DFT results

Calculations on an H atom (neighbours Ga at 1.57 Å (which has 3 O); nearest O at 2.46 and 2.60 Å) at an O vacancy holding one H (charge 0; as H on metal; the missing O was bonded to 2 In and 1 Ga; nearest metals Ga at 2.1 Å, Ga at 2.3 Å, In at 2.5 Å, In at 2.7 Å and In at 3.4 Å) in a-InGaZnO4 with HSE06 on r²SCAN geometries (remark: a learned potential made the glass; it may ionize in a larger cell; this form is never the stable one in HSE06) yield a s-orbital spin population in the atom's PAW sphere of 0.004 electrons.